When LuTi$_{3}$H$_{8}$ [Pm-3m, cubic] is calculated with DFT (r2SCAN), the magnetic moment is 0.00 μB per atom.
When Ca$_{3}$PbSe$_{4}$ [I4/mmm, tetragonal] is calculated with r2SCAN+rVV10, the magnetic moment is 0.00 μB per atom.
We ran DFT (r2SCAN) on Cs$_{2}$PdH$_{4}$ [I4/mmm, tetragonal] and found that its magnetic moment is 0.00 μB per atom.
When Pb4Al2O7 [P-3m1] is calculated with hybrid DFT (HSE06), the magnetic moment is 0.00 μB per atom.
We ran DFT (r2SCAN) on Cs$_{2}$Ti$_{3}$O$_{7}$ [P-42$_{1}$m, tetragonal] and found that its magnetic moment is 0.00 μB per atom.
When KLiAl$_{2}$Te$_{4}$ [I-4, tetragonal] is calculated with DFT (r2SCAN), the magnetic moment is 0.00 μB per atom.
When KCd$_{4}$SbP$_{2}$ [R-3m, rhombohedral] is calculated with r2SCAN+rVV10, the magnetic moment is 0.00 μB per atom.
We ran DFT (PBEsol) on CeRhIn [P-62m, hexagonal] and found that its magnetic moment is 0.00 μB per atom.
We ran DFT (r2SCAN) on TbPdP [P6$_{3}$/mmc, hexagonal] (remark: 4f moments left out) and found that its magnetic moment is 0.00 μB per atom.
When CsSnF$_{5}$ [C2/m, monoclinic] is calculated with DFT (r2SCAN), the magnetic moment is 0.00 μB per atom.
When ScGaAl$_{3}$ [Cmmm, orthorhombic] is calculated with DFT (PBEsol), the magnetic moment is 0.00 μB per atom.
We ran r2SCAN+rVV10 on Sr$_{2}$ZnH$_{6}$ [Fm-3m, cubic] and found that its magnetic moment is 0.00 μB per atom.
We ran DFT (r2SCAN) on InHfNbN4 [Ima2] and found that its magnetic moment is 0.00 μB per atom.
We ran optB86b-vdW on Ca$_{4}$(SeO$_{3}$)Se$_{3}$ [R3m, rhombohedral] and found that its magnetic moment is 0.00 μB per atom.
We ran r2SCAN+rVV10 on KH$_{3}$ClF$_{3}$ [R3, rhombohedral] and found that its magnetic moment is 0.00 μB per atom.
We ran rev-vdW-DF2 on 1T-Sc$_{2}$CCl$_{2}$ and found that its magnetic moment is 0.00 μB per atom.